| compound | symmetry | case | method | remark | work function Φ [eV] |
|---|---|---|---|---|---|
| intermetallic NiAgAl2 (11-20) surface | R-3m | 8.4 Å slab | r2SCAN+rVV10 | - | 4.39 |
| strontium disilicide (11-20) surface | R-3m | 5.8 Å slab | DFT-PBEsol | doubtful | 2.13 |